{"formula": "Si-rich a-SiN:H (13% H) containing one added K atom", "case": "EF = E_CBM − Eg/2", "xc": "r2SCAN+rVV10 on r2SCAN geometries", "remark": "not checked against measurements; the glass is a bond-switching model", "most stable charge state [e]": 1}